| Crystal | Symmetry | Theory | Formation energy from the elements [eV per atom] |
|---|---|---|---|
| nickel cobalt molybdenum sulfide (NiCoMoS₄) | Pm, monoclinic | r2SCAN+rVV10 | -0.5 |
| Pd₅Si₂F₂ | P2₁, monoclinic | r2SCAN | -1.2 |